First-principles data

We ran PBEsol on Pb₂STe in R3̄m, #166 and found that its computed band gap is 0.39 eV.
We ran GFN1-xTB (tight binding) on CdI2-type ZrSe₂ (remark: doubtful: it relaxed to a cell whose proportions differ from the given one's by over 8%) and found that its cell volume per atom is 24.4 A^3/atom.
When SnSi7 in P-43m is calculated with GW (G0W0@PBE), the computed band gap is 0.66 eV.
When GaAlSb₂ in R3m, #160 is calculated with HSE06@PBE, the computed band gap is 0.62 eV.